Simulation summary

With r2SCAN+rVV10, we obtain for HfRu(110) [Pm-3m]/carbon(110) [Fd-3m], lattice match 3 (remark: this method failed a lab check: work of separation) a separation work of 5.17 J m-2.

With r2SCAN+rVV10, we obtain for scandium monoselenide (100) [Fm-3m]/diiridium phosphide (100) [Fm-3m] a separation work of 3.48 J m-2, a shortest distance across the interface of 2.74 angstrom and a contact potential difference of -2.19 eV.

With r2SCAN, we obtain for Co3Ni (No. 51) an E_f of 0.00 eV per atom.

Calculations on the interface between tantalum(110) and alumina(100) (β-gallia type) with r2SCAN+rVV10 (remark: this method failed a lab check: a work of adhesion's change between two substrates) yield an ideal work of separation (W_sep) of 0.790 J m-2, an effective work of adhesion min(W_sep, 2γ_metal) of 0.792 J m-2 and a Young contact angle θY of 136 deg.